Computed values

With HSE06 (partly with r2SCAN force constants) + T-matrix and Boltzmann transport, we obtain for Ce replacing Ga (CeGa) in ZnInGaO4 (space group R3m) (ordered model, q = +1, n_def = 1×10²⁰ cm⁻³, without phonon-carrier scattering) (remark: the same calculation in r2SCAN missed its lab check on dopants that give free carriers; the defect's scattering is probably a little low; the real, disordered material conducts heat much less well) a phonon thermal conductivity normal to the c-axis at 300 K of 21.7 W/(m K) and a phonon thermal conductivity parallel to the c-axis at T = 300 K of 15.5 W/(m K).